Compound & Symmetry & Functional & Layer thickness z$_{max}$ − z$_{min}$ from atomic coordinates [Å] & Repeat distance per layer in the bulk [Å] & Nearest atom-pair distance across the interlayer gap [Å] \\
\hline
C₁₂H₁₄AgN₃O₃S & Pc & r2SCAN+rVV10 & 8.41 & 7.37 & 1.94 \\